PBEsol run on Ba2CoVO6 (Fm-3m, no. 225) (remark: doubtful: the run may have ended in a false, metastable or unconverged electronic or spin state) finished: magnetization M = 0.30 μ_B/atom
r2SCAN run on NbVSn2S6Se2 (Cm) finished: magnetization M = 0.17 μ_B/atom
r2SCAN run on Pt4NiCu4 (I4/mmm, no. 139), (001)-oriented surface, film thickness 5.5 Å finished: magnetization M = 0.25 μ_B/atom
HISS run on Mn2Fe5Co (P3m1, no. 156), (11-20)-oriented surface, film thickness 4.9 Å (remark: doubtful: the cells may differ in a second way, such as a distortion that only some of them made, so their differences needn't come from the stated change) finished: magnetization M = 2.87 μ_B/atom
WC run on MnRu5Ga4 (P4/mmm, no. 123) finished: magnetization M = 0.22 μ_B/atom
LDA run on Ir3Co4 (P-1, no. 2) finished: magnetization M = 0.49 μ_B/atom
PBEsol run on YVGe (P4/nmm, no. 129), (001)-oriented surface, film thickness 7.6 Å finished: magnetization M = 0.00 μ_B/atom
r2SCAN run on KRuTeO6 (P312, no. 149), (11-20)-oriented surface, film thickness 10.4 Å (remark: not the ground state) finished: magnetization M = 0.22 μ_B/atom
LDA run on HfIrCoIn (F-43m, no. 216), (110)-oriented surface, film thickness 4.5 Å finished: magnetization M = 0.00 μ_B/atom
SOGGA run on CoNi4Cu3 (P3m1, no. 156) finished: magnetization M = 0.46 μ_B/atom
mBEEF run on CrIr3 (Pm-3m, no. 221) finished: magnetization M = 0.35 μ_B/atom
r2SCAN run on Co3AuSn2 (P-3m1, no. 164), (10-10)-oriented surface, film thickness 11.2 Å finished: magnetization M = 0.73 μ_B/atom
LDA run on VIr2 (I41/amd, no. 141), (001)-oriented surface, film thickness 17.3 Å finished: magnetization M = 0.00 μ_B/atom
HSE06 run on Heusler Zr2TiAl, (110)-oriented surface, film thickness 9.5 Å finished: magnetization M = 0.83 μ_B/atom
r2SCAN run on Mn3CoSi (P213, no. 198) finished: magnetization M = 2.40 μ_B/atom
HSE06 run on NiCu, film, in (001) orientation,, ca. 12 Å thick, outermost copper exchanged for manganese finished: magnetization M = 1.02 μ_B/atom
rVV10 run on NiS6F2 (C2/m), sheet, 1 layer (remark: not the ground state) finished: magnetization M = 0.22 μ_B/atom
HSE06 run on BaCoTe2O8 (C2/m, no. 12), (100)-oriented surface, film thickness 12.7 Å finished: magnetization M = 0.25 μ_B/atom
HSE06 run on Mn4GaAl, (100) film, about 8 Å thick ({110} on the underlying tetragonal axes), with Si for the outermost Al finished: magnetization M = 2.40 μ_B/atom
r2SCAN run on Na2CrF4 (P21/c, no. 14) finished: magnetization M = 0.57 μ_B/atom
HSEsol run on CaLaCo4P4 (P4/mmm, no. 123), (101)-oriented surface, film thickness 3.5 Å finished: magnetization M = 0.50 μ_B/atom
r2SCAN run on Sr2CoOsO6 (I4/m), (100) surface, 8.2 Å film finished: magnetization M = 0.62 μ_B/atom
HSE06+D3(BJ) run on HfZrVS6 (R3), sheet, 2 layers finished: magnetization M = 0.11 μ_B/atom
PBEsol run on BaYb2NiO5 (Immm, no. 71), (100)-oriented surface, film thickness 3.7 Å (remark: 4f moments left out) finished: magnetization M = 0.22 μ_B/atom